{"compound": "C3Nb3Zr", "space_group": "R3m", "system": "at 4.5 GPa", "method": "PET-OMat-S (machine-learned potential)", "remark": "without LO-TO splitting", "highest phonon wavenumber at q = 0 (without LO–TO splitting) [cm^-1]": 648}
{"compound": "PdSb2", "space_group": "Pnnm", "system": "-2.4% uniaxial strain along [010]", "method": "WC", "DOS within ~0.2 eV of EF [states/eV per atom]": 0.376, "total energy per atom referenced to zero strain [meV atom⁻¹]": 5.460, "axial stress under uniaxial loading (tensile positive) [GPa]": -3.224}
{"compound": "B2Bi2CaS8Sr", "space_group": "Cm", "method": "r²SCAN", "average ε∞": 5.556, "long-wavelength refractive index n∞ averaged over polarisation directions": 2.357}
{"compound": "Sc3InN4", "space_group": "Pmmm", "system": "+1.2% biaxial strain in the (010) plane", "method": "r²SCAN", "lowest zone-centre optic mode frequency (negative when imaginary) [cm^-1]": 119.7}